Simulation summary

Y4GeO8 [#12] | DFT (LDA) (remark: doubtful: it includes the strain energy of another functional's geometry) | formation energy: -3.54 eV atom⁻¹
La2Pd2Si [#71] | r²SCAN+SOC | mean atomic volume: 22.3 A^3/atom
VZn2Al [#123] | DFT-PBEsol | stiffness matrix element C13: 85.46 GPa | stiffness matrix element C33: 227.3 GPa | stiffness matrix element C44: 102.8 GPa | Voigt-Reuss-Hill Poisson ratio ν_VRH: 0.229 | longitudinal sound velocity v_l (polycrystalline): 6.267 km s⁻¹ | S-wave velocity of the polycrystalline material: 3.714 km s⁻¹
Y2PtCuAl4 [Amm2] | DFT-r2SCAN | theoretical band gap: 0.00 eV